Formula & Symmetry & Case & Method & Remark & Result \\
\hline
FeMoV$_{2}$ & Fm-3m, #225 & - & DFT-PBEsol & without LO-TO splitting & highest optical phonon frequency at Γ 269 cm^-1 \\
Ti$_{2}$GeO$_{6}$ & P4$_{2}$/mnm, #136 & point defect Bi$_{\mathrm{Ti}}$, 1 in 8 & DFT-PBEsol & - & energy of substitution 7.31 eV \\
Pt5PdAg2 & C2/m & neutral Pd-on-Ag antisite, 32-atom cell, from the pure elements & DFT (r2SCAN) & - & defect formation energy -0.11 eV \\
Cu$_{9}$ScCa$_{2}$(100) surface & C2/m, #12 & 8.2 Å film & hybrid DFT (HSE06) & - & DOS within ~0.2 eV of E$_{F}$ 0.387 states/eV per atom \\
copper(I) tetracyanoborate (CuBC$_{4}$N$_{4}$) & P-43m, #215 & - & v2-sregTM & - & calculated largest gap near E$_{F}$ 3.329 eV; calculated HOMO-LUMO energy gap ΔE$_{HL}$ 3.329 eV \\
Mo$_{2}$Ti$_{3}$WC$_{6}$(110) surface & C2/m, #12 & 8.6 Å film & DFT-PBEsol & - & surface energy 2.53 J/m^2 \\
RaBa$_{3}$Te$_{4}$ & Pm-3m, #221 & - & PET-MAD-S 1.6 (machine-learned potential) & - & volume per atom 44.7 Å³/atom \\
CuLaO$_{3}$(010) surface & Ama2, #40 & 6.3 Å film & hybrid DFT (HSE06) & - & calculated lowest direct bandgap 2.505 eV \\
TaZr$_{3}$Ca$_{4}$N$_{8}$ & R-3m, #166 & - & OFR2 & - & DOS within ~0.4 eV of E$_{F}$ 0.135 states/eV per atom \\
SnZr$_{2}$(100) surface & P4/nmm, #129 & 10.2 Å film & hybrid DFT (HSE06) & - & DOS within ~0.2 eV of E$_{F}$ 0.912 states/eV per atom \\
GaAl6P4As3 & R3m & neutral Al-on-As antisite (site 1 of 3), 42-atom cell, from the pure elements & PET-OMat-S (machine-learned potential) & - & defect formation energy 3.46 eV \\
Hf4TiZn5 & P4/mmm & - & DFT-PBEsol & - & B$_{0}$ 127 GPa \\
ordered In$_{0.125}$Ga$_{0.875}$Te$_{0.25}$Se$_{0.75}$ & P3m1, #156 & neutral point defect H$_{\mathrm{i}}$, 48-atom cell & DFT (LDA) & - & calculated HOMO-LUMO energy gap ΔE$_{HL}$ 0.000 eV \\
ordered HfSe$_{1.2}$Te$_{0.8}$ & - & point defect Bi$_{\mathrm{Te}}$ (site 3 of 4) in a sheet, 1 in 8 & DFT (LDA) & - & work function 5.23 eV \\
AuCsSe$_{3}$(100) surface & C2/c, #15 & 9.1 Å film & DFT (LDA) & - & ionization potential 4.69 eV \\
Pd$_{2}$PtTe$_{4}$Se$_{2}$ & Cm, #8 & - & DFT (LDA) & doubtful: the average over energy may be far from the value at the Fermi level itself, and can even change the other way & DOS within ~0.4 eV of E$_{F}$ 0.418 states/eV per atom \\